Simulation summary

At the PBEsol level, Sr6Pb2SO (Fm-3m) shows a shear modulus (Hill average) of 27.91 GPa, a Young's modulus (Hill average) of 67.44 GPa, a highest zone-centre vibration of the computed cell of 296.5 cm⁻¹, a Poisson's ratio (Hill average) of 0.208, a longitudinal speed of sound in a polycrystal of 3.759 km/s and a transverse speed of sound in a polycrystal of 2.282 km/s.